tetragonal ordered Ge0.25Si0.75 [P-4m2], N at the Ge position, ordered alloy
functional: r²SCAN
distance from the N atom to its nearest neighbour, Si (charge +1): 2.01 Å
displacement of the N atom from the lattice site (charge +1): 0.02 Å
distance from the N atom to its nearest neighbour, Si (charge 0): 1.84 Å
displacement of the N atom from the lattice site (charge 0): 0.62 Å
distance from the N atom to its nearest neighbour, Si (charge -1): 1.83 Å
displacement of the N atom from the lattice site (charge -1): 0.80 Å